Simulation summary

Formula  Symmetry  Case  Theory  Calculated lowest direct bandgap [eV]
tetragonal KLiZnSe2  I-4m2  -  hybrid DFT (HSE06)  2.935
NaSrCaInBr6  R3  on the lattice of NaCaCdInBr6  HSE03+SOC  3.712